| Formula | Space group | Case | Functional | Remark | Result |
|---|---|---|---|---|---|
| NH2O⁻-mediated Si–N bond breaking in the Si(OH)3-NH2 cluster model of silicon nitride in water | - | plus 3 explicit H2O, etchant conc. 1 M, proceeding associatively | ωB97M-V/SMD//B3LYP-D4 | this method missed its lab check; the change with temperature is unreliable; ωB97M-V's Si-N barriers are far below those from measured etch rates | Gibbs free energy barrier at 80 °C (largest rise from the reactants or any preceding minimum) 46.6 kJ mol⁻¹; per-bond log10 TST rate (rate in s⁻¹) for 1 M etchant at T = 80 °C 6.0 |
| Co(0001) (clean surface) | - | surface Co atom (bonded to H and 9 Co, and to P of the adsorbate; 0.1 Å above the adsorbate-free surface's top heavy atom; one of 2 alike) beside reacted PH3 (split into PH2 (on Co) and H (on Co)), at a coverage of 1.19/nm² | RPBE ΔSCF on r2SCAN+rVV10 geometries | its lab check passed, but had no case like this; its calibration, in a metal, may not carry over; other products may be lower; about the mean of a spin-split line | Fermi-referenced Co 2p3/2 XPS binding energy calibrated to a single measured peak 778.26 eV |
| MoCl5 adsorbed on Mo(110) precovered with 5.3 NH per nm² | - | 1.12 nm² cell | r2SCAN+rVV10//rev-vdW-DF2 | the same calculation in rev-vdW-DF2 missed its lab check on clean surfaces; the layer rearranges into a higher form than its reference, and a lower one may exist; an adsorbed state may be short-lived; it may split as it lands | adsorption energy ΔE_ads (exothermic negative) -6.40 eV; change in adsorption energy relative to the clean surface (positive = weaker binding) 0.55 eV |
| amorphous InGaZnO4 (cooled at 3 K/ps) | - | Zn atom (bonded to 4 O at 1.95 to 2.06 Å), defect-free, quenched sample 7 | HSE06 on r2SCAN geometries | such values missed their lab check; a learned potential made the glass | ⁶⁷Zn C_Q 28.8 MHz |
| third transition state in the aqueous cleavage of the Si-Cl bond of SiCl2(OH)-Cl by water | - | 3 further explicit waters, in pure water, associative path; at this point: Si-Cl breaks | ωB97M-V/SMD//B3LYP-D4 | - | Si-Cl Wiberg bond order (bond to the leaving group) 0.40; IAO atomic charge at the Si centre 1.50 e; partial charge on the leaving chlorine from intrinsic atomic orbital analysis -0.66 e |
| SiH3Cl* on the Si-terminated hexagonal MoSi2(10-11) surface | - | - | rev-vdW-DF2 | - | Si–H bond length in the adsorbate 1.49 Å; Si–Cl bond length in the adsorbate 2.08 Å |
| ZrO2 | P42/nmc | Ce on Zr's site | G₀W₀@r2SCAN + r2SCAN relaxation energies | less sure for a partly filled d or f shell; the host's gap may be too narrow; not converged with the cell's size; not checked against measurements | trap level E_t − E_v (0/-) 3.69 eV |
| non-crystalline Si3N4 with 4.3 surface NH2 and 4.3 surface NH per square nanometer | - | reaction N-H* + RuCp2 → N-Ru(C5H5)* + CpH (RuCp2 = bis(cyclopentadienyl)ruthenium) at a full inhibitor layer of acetylacetone (enol) (bound by Hacac + NH2* → C5H7O2* + NH3; 3.4 per nm²), less one molecule per cell,, 1.16 nm² slab cell, gas phase at 10 Pa | transition-state theory on r2SCAN+rVV10 | not checked against measurements; its edge-sharing tetrahedra may be unusually reactive; one patch of a glass that a learned potential made; the slab has a lower form; with estimated vibrations | log10 of the net rate per site in s⁻¹ at 150 °C, ignoring competing reactions -35.2; log10 of the net rate per site in s⁻¹ at 250 °C, ignoring competing reactions -28.6; log10 of the net rate per site in s⁻¹ at 350 °C, ignoring competing reactions -24.1 |
| ZnO (wurtzite), Li content 25% and Sc content 25% of cation sites | - | cell and ions relaxed to zero stress, single Zn24Li12Sc12O48 SQS cell | r2SCAN | not checked against measurements | cell parameter a 3.382 Å; lattice constant c 4.746 Å |
| InAl7N8 | Cm | B_{In}, atomically ordered alloy | r2SCAN | - | QTAIM charge of the B atom with the defect in the 0 charge state 2.17 e |
| amorphous SiO2 with a surface Si-CH3 density of 4.1 nm⁻² | - | etch step (*O)3Si(CH3) + HCl(g) → (*O)2SiCl(CH3) + *OH (HCl breaking the Si-O back bond), reacting Si initially has nearest neighbors O at 1.61, 1.64 and 1.66 Å and C at 1.84 Å and loses its bond to the one at 1.66 Å, 1.45 nm² cell | r2SCAN+rVV10 | may include the release of crowding strain; one patch of a glass that a learned potential made; one site of one small amorphous model | ΔZPE_rxn (separated reactants → product) 0.12 eV |
| Ba–Ba pair (neutral atoms, isolated) | - | most stable electronic state found, E = 0 for the dissociated atoms | scalar-relativistic MP2 | not checked against measurements | interaction energy at a separation of 0.9 Å 535.6 eV; interaction energy at a separation of 1 Å 361.0 eV; interaction energy at a separation of 1.1 Å 254.1 eV; interaction energy at a separation of 1.3 Å 134.0 eV; interaction energy at a separation of 1.4 Å 98.57 eV; interaction energy at a separation of 1.5 Å 71.59 eV |
| amorphous-phase AlN | - | one Kr atom, at the migration bottleneck of one model cell, inside a ring containing 6 Al and 6 N, centre 1.61 Å from the nearest atom of the guest-free glass, minimum guest–host distance 2.47 Å (Kr–Al) | r2SCAN+rVV10 | not checked against measurements; a learned potential made the glass; bonds of the glass change; a lower path may be missing | permeation energy barrier ΔE_perm (top of the easiest pathway through the glass, with the free gas as zero) 9.19 eV; activation energy for diffusion, from the most stable site to the top of the easiest path through the glass 5.96 eV; ZPE correction to the activation energy of permeation 0.03 eV |
| gaseous V(NMe2)3⁻ | - | quartet, anion of: tris(dimethylamido)vanadium | ωB97X-D3(BJ) | - | zero-point energy 6.546 eV |
| GaN (wurtzite), Ca content 16.7% and Ta content 8.33% of cation sites | - | cell and ions relaxed to zero stress, single Ga36Ca8Ta4N48 SQS cell | PBEsol | not checked against measurements | cell parameter a 3.304 Å; lattice constant c 5.283 Å |
| gas-phase ion-pair formation e⁻ + MoCpF → MoCp⁺ + F⁻ + e⁻ | - | - | CCSD(T)//ωB97X-D3(BJ) | not checked against measurements; some of this molecule's thresholds have a large triples correction | minimum energy thermochemically required for the reaction at 0 K 9.01 eV |